Calculated properties

HgP$_2$ (Pna2$_1$, orthorhombic); r2SCAN with HSE06 band edges; p-type pinning energy E$_{pin}$(p) − E$_{VBM}$ -0.23 eV; n-type pinning energy below the conduction band minimum 0.48 eV
Ti9O2N4 (P-3c1), (11-23) surface, ending in half a plane of O2N4 over 9 Ti; r2SCAN; scalar surface stress ½ Tr f (positive if tensile) 1.1 N/m
Hf2Pd2InBi (I-42d), (001) surface, ending in 2 Pd over Hf2InBi, from the bulk band edges; HSE06; ionization potential (IP) 4.1 eV
YCuSe2 (C2/m), interstitial Se; r2SCAN with HSE06 band edges (remark: further charges may be stable); (0/-1) acceptor level above the valence band 1.67 eV; (0/-1) acceptor level below the conduction band 0.30 eV; (-1/-2) double acceptor level above the valence band 1.86 eV; (-1/-2) double acceptor level below the conduction band 0.11 eV